First-principles data

At the DFT-HSE06 level, O interstitial near SiO<sub>2</sub> on polar-face 4H-SiC (3.9 Å into the amorphous SiO<sub>2</sub> from interface 2, the C face, (000-1), of 4H-SiC against SiO<sub>2</sub>, bonded to 2 Si at charge 0, bonded to 2 Si at charge -2) (remark: one site in one model; includes a wider rearrangement of the stack; its rebonding leaves an atom further out short of a bond; the defect moves or rebonds away from this site; not converged with the cell's size; its depth differs with its charge; this method missed its lab check; includes rebonding) shows a vertical level above valence band of 4H-SiC (charge -1 to -2) of 2.68 eV, a relaxation energy after the vertical transition (charge -1 to -2) of 2.22 eV and a mass-weighted displacement ΔQ between the charge states (-1/-2) of 11.6 amu^½ Å. At the DFT-HSE06 level, a fluorine–lanthanum defect pair (F<sub>O</sub>–La<sub>Hf</sub>) in ZrHfO<sub>4</sub> [Pc] (atomically ordered alloy, global-minimum geometry for each charge state q) (remark: the supercell may bias an open shell's anisotropy; not checked against measurements) shows a slope of the formation energy with tensile biaxial strain in the (001) plane (charge -1, Fermi level at the valence band top) of -269 meV/% and a slope of the formation energy with tensile strain under uniaxial stress along [100] (charge -1, Fermi level at the valence band top) of -42 meV/%. According to PBEsol on HSE06 geometries, a substitutional molybdenum impurity at the tin site in cassiterite (SnO<sub>2</sub>) (charge 0, spin 1, about C2h symmetry, nucleus: Sn with 6 O at 2.06 to 2.07 Å, 3.72 Å from the atom with the most spin, mean of 2 alike) (remark: not a gapped ground state in this method; the isotropic part lacks core polarization) has an isotropic ¹¹⁹Sn hyperfine coupling a of -222 MHz and an axial ¹¹⁹Sn hyperfine coupling b (A∥ = a + 2b) of -2.51 MHz. According to RPBE//rev-vdW-DF2, H<sub>2</sub> on O-precovered Rh(211) (7.5 O/nm²) (surface cell area 1.07 nm²) (remark: the same calculation in rev-vdW-DF2 missed its lab check on clean surfaces; it may split as it lands) has a change in adsorption energy from the clean surface (positive if weaker) of 0.31 eV. At the DFT-HSE06 level, N_O defect near the interface between amorphous Al<sub>2</sub>O<sub>3</sub> and the amorphous InGaZnO<sub>4</sub> beneath it (mixed Ga/In/Zn coordination (2/1/1), 6.6 Å inside a-InGaZnO<sub>4</sub> from interface 2) (remark: one site in one model; includes a wider rearrangement of the stack; not converged with the cell's size; an unsure charge correction; its depth differs with its charge; this method missed its lab check) shows an effective correlation energy U (charge +3) of -0.47 eV, an effective correlation energy U (charge +2) of -0.34 eV and an effective correlation energy U (charge +1) of -0.06 eV. According to DFT-HSE06, a substitutional arsenic impurity at the oxygen site in bixbyite In<sub>2</sub>O<sub>3</sub> [Ia-3] (chemical potentials referenced to the elemental phases) (remark: not checked against measurements) has a formation energy with Fermi level in mid gap of 2.74 eV, a most stable charge with Fermi level in mid gap of 5 e, a formation energy with Fermi level at valence band top (charge +5) of -3.77 eV, a formation energy with Fermi level at valence band top (charge +3) of -0.60 eV and a formation energy with Fermi level at valence band top (charge +1) of 3.38 eV. According to DFT-PBEsol, the band of the O-H stretch of OH bonded to Si (one mode per cell) at the reacting site before the step Mg-O-H* + HfCl4 → Mg-O-HfCl3* + HCl (earlier: MgCp2 binds at O-H and loses Cp as CpH, then H2O replaces the grafted group's Cp with OH, releasing CpH) on (101)-oriented alpha-cristobalite SiO<sub>2</sub> with 4.9 Q3 Si-OH surface sites per nm² (cell area 1.6 nm²) (remark: not checked against measurements; other bonds also changed, which the equation doesn't show; rough, from few k-points) has an infrared intensity (per cell, summed over both in-plane directions) of 310 km/mol. According to HSE06 ΔSCF, an O atom (bonded to 3 Hf at 2.07 to 2.20 Å and 1 In at 2.45 Å; 2.5 Å from the defect's centre; 0.6 Å into the amorphous HfO2 from the interface) at an O vacancy (charge 0; 2.0 Å into the amorphous HfO2 from the interface) in a stack of amorphous InGa<sub>3</sub>Zn<sub>2</sub>O<sub>8</sub> with an amorphous HfO<sub>2</sub> overlayer (remark: atoms' shifts narrowly missed their lab check; one small model of the interface; this charge may be bound only by the small cell) has a core-level O 1s binding-energy shift (relative to the same atom without the defect) of -0.04 eV.